Simulation summary

With r2SCAN+U, we obtain for B₂MnO₆Si (R3̄) an average electron effective mass of 9.20 mₑ.
Calculations on the rubidium gallium plutonium oxide Rb₂GaPu₃O₁₂ (C2/m) with r2SCAN meta-GGA yield an average electron effective mass of 5.40 mₑ.
Calculations on BaCCuF₂O₃ (P6₃/m) with r2SCAN meta-GGA yield an average electron effective mass of 22.00 mₑ.
Calculations on K₃Se₃TaTe (R3m) with r2SCAN+rVV10 yield an average electron effective mass of 1.30 mₑ.
Calculations on the potassium terbium zirconium sulfide K₂Tb₂ZrS₆ (C2/m) with r2SCAN+rVV10 yield an average electron effective mass of 0.75 mₑ.
Calculations on the rubidium magnesium cadmium antimonide RbMgCd₃Sb₃ (Pmm2) with r2SCAN+rVV10 yield an average electron effective mass of 0.21 mₑ.
Calculations on GdI₃O₉ (P2₁/c) with r2SCAN meta-GGA yield an average electron effective mass of 3.80 mₑ.
Calculations on HfSSe (C2/m) with r2SCAN+rVV10 yield an average electron effective mass of 0.47 mₑ.
Calculations on Br₃CF (Pnma) with r2SCAN+rVV10 yield an average electron effective mass of 3.30 mₑ.
With r2SCAN+rVV10, we obtain for the potassium protactinium arsenide KPaAs₂ (R3̄m) an average electron effective mass of 6.90 mₑ.
With r2SCAN meta-GGA, we obtain for the strontium yttrium copper selenide SrYCuSe₃ (Cmcm) an average electron effective mass of 0.63 mₑ.
Calculations on the barium europium bismuth oxide Ba₂EuBiO₆ (P1̄) with r2SCAN meta-GGA yield an average electron effective mass of 4.90 mₑ.
Calculations on GeN₄SiZn₂ (I4̄) with r2SCAN meta-GGA yield an average electron effective mass of 0.27 mₑ.
Calculations on ZnUF6 (C2/m) with r2SCAN+U yield an average electron effective mass of 8.30 mₑ.
Calculations on the strontium chromium nitride Sr₈Cr₃N₈ (C2/m) with r2SCAN meta-GGA yield an average electron effective mass of 9.50 mₑ.
With r2SCAN+rVV10, we obtain for Fr2AgPuBr6 (Fm-3m) an average electron effective mass of 9.00 mₑ.
Calculations on Cu2NiPS4 (I-4) with r2SCAN meta-GGA yield an average electron effective mass of 3.10 mₑ.
With HSE06 with spin–orbit coupling, we obtain for PbSe (P63mc) an average electron effective mass of 0.18 mₑ. When PbSe (Fm-3m) is measured, the electron mass is 0.07 m_e (300 K).
With r2SCAN meta-GGA, we obtain for the calcium neptunium sulfide Ca₂NpS₄ (Pbam) an average electron effective mass of 9.70 mₑ.
Calculations on CdFe2I8 (C2/m) with r2SCAN+U+rVV10 yield an average electron effective mass of 4.40 mₑ.
With r2SCAN+U, we obtain for the nickel protactinium oxide Ni₃PaO₆ (R3) an average electron effective mass of 1.50 mₑ.
With r2SCAN meta-GGA, we obtain for Li2HgGeO4 (I-42m) an average electron effective mass of 0.32 mₑ.
Calculations on BrI₂In (P1̄) with r2SCAN+rVV10 yield an average electron effective mass of 1.00 mₑ.
With r2SCAN+rVV10, we obtain for C₄H₁₂BrP (P6₃mc) an average electron effective mass of 0.56 mₑ.